Simulation summary

Crystal & Symmetry & Case & Functional & Remark & Surface energy [J/m²] \\
\hline
LiAlSiTe₄(001) & Pm & another cut of the same face & r²SCAN+rVV10 & may be polar & 0.37 \\
Be2GeN2 & Cmc21 & (100) surface & r2SCAN meta-GGA & - & 1.50 \\
BaNi3P7 & Imm2 & (110) surface, no spin & r2SCAN meta-GGA & perhaps lowered by a distortion & 0.26 \\
Mg₅Ag₂P₄(112) & I4̄2m & - & r2SCAN meta-GGA & - & 0.67 \\
GePH & R3m & (0001) surface & r²SCAN+rVV10 & - & 0.16 \\
InGaS2 & R3m & (11-20) surface & r²SCAN+rVV10 & - & 0.84 \\
Li₆Cu₂ZnGe₃(100) & Imm2 & - & r²SCAN+rVV10 & - & 1.09 \\
CaSc₃O₄(011̄8) & R3̄m & - & r2SCAN meta-GGA & - & 0.93 \\
CdIn₆Sb₄Se₄(100) & F4̄3m & - & r²SCAN+rVV10 & - & 0.52 \\
BaLaGaO4 & P212121 & (210) surface & r2SCAN meta-GGA & - & 1.01 \\
Tl₂SrTiS₄(011) & P2₁2₁2 & - & r²SCAN+rVV10 & - & 0.33 \\
Cs₂CdGeTe₄(110) & I4̄2m & - & r²SCAN+rVV10 & - & 0.26 \\